Calculated properties

[DFT-HSE06] CaNi2InZn2 (P-3m1), on the lattice of CaNi2AgZn2: electronic density of states near the Fermi level (within about 0.2 eV) = 0.302 states/eV per atom
[DFT-HSE06] Ca₃GaO (Pm3̄m), under biaxial strain of -0.8% in the (001) plane: electronic density of states near the Fermi level (within about 0.2 eV) = 0.517 states/eV per atom
[LAK] Zr2CO (R-3m): electronic density of states near the Fermi level (within about 0.2 eV) = 0.278 states/eV per atom, Fermi-surface average of v_F = 7.037 10⁵ m/s
[DFT (LDA)] dithallium selenide (P3̄m1): electronic density of states near the Fermi level (within about 0.2 eV) = 0.075 states/eV per atom